calcium lanthanum carbide (CaLaC4) (P4/mmm, no. 123) was studied in r²SCAN, where its bulk elastic modulus equals 80 GPa.

c-boron nitride was studied in LDA, where its bulk elastic modulus equals 403 GPa. Measurements on BN (F-43m) find a bulk modulus of 369 GPa (cubic).

FeVO3 (R-3) was studied in r2SCAN+U, where its bulk elastic modulus equals 218 GPa.

Within r²SCAN, B1 lutetium nitride is found to have a bulk elastic modulus of 186 GPa.

Within r²SCAN, RbLi2I2Br (Imm2, no. 44) is found to have a bulk elastic modulus of 14 GPa.

Hf2Ir intermetallic (Fd-3m, no. 227) was studied in r²SCAN, where its bulk elastic modulus equals 167 GPa.

Within r²SCAN, Mn3Co2Ni intermetallic (P-3m1, no. 164) is found to have a bulk elastic modulus of 189 GPa.

calcite-type iron borate was studied in r2SCAN+U, where its bulk elastic modulus equals 196 GPa. In the lab, FeBO3 (R-3c) shows a bulk modulus of 223.5 GPa (trigonal, 298 K, adiabatic, Hill average from measured single-crystal stiffnesses, Brillouin scattering).

Sr2(NO3)(OH)3 (P-62m) was studied in r²SCAN, where its bulk elastic modulus equals 61 GPa.

La5Rh3 intermetallic (P4/ncc, no. 130) was studied in r²SCAN, where its bulk elastic modulus equals 54 GPa.

FeO (Ama2) was studied in r2SCAN+U, where its bulk elastic modulus equals 133 GPa. Experiment gives FeO (wüstite, Fm-3m) a bulk modulus of 150 GPa (298 K, DAC XRD compression).

platinum gallium oxide (Pt2Ga2O7) (C2/m, no. 12) was studied in r²SCAN, where its bulk elastic modulus equals 77 GPa.

Within r²SCAN, NiSb3 (Im-3) is found to have a bulk elastic modulus of 80 GPa.

Within r²SCAN, Ge31Si (I-43m, no. 217) is found to have a bulk elastic modulus of 72 GPa.

Within r²SCAN, Nb2ON2F (I4/mmm, no. 139) is found to have a bulk elastic modulus of 255 GPa.

Within r²SCAN, cobalt nickel copper boride (Co6NiCuB4) (Pm, no. 6) is found to have a bulk elastic modulus of 257 GPa.

Ba2Sr2LaAl3Ta2O15 (R-3m, no. 166) was studied in r²SCAN, where its bulk elastic modulus equals 186 GPa.

Within r²SCAN, RhZnIn2 intermetallic (P42/mnm, no. 136) is found to have a bulk elastic modulus of 97 GPa.

Lu2AsTe (R-3m, no. 166) was studied in r2SCAN+rVV10, where its bulk elastic modulus equals 80 GPa.

Within r2SCAN+U, bismuth iron molybdate (C2/c, no. 15) is found to have a bulk elastic modulus of 82 GPa.

titanium vanadium silicide (TiVSi4) (F222, no. 22) was studied in GGA-PBEsol, where its bulk elastic modulus equals 169 GPa.

Within r²SCAN, Cs2Rb3KTa2O8 (R3, no. 146) is found to have a bulk elastic modulus of 23 GPa.

barium molybdenum nitride (Ba3MoN3) (P63/m, no. 176) was studied in r²SCAN, where its bulk elastic modulus equals 39 GPa.

Ba5Bi6O18 (P1) was studied in r²SCAN, where its bulk elastic modulus equals 89 GPa.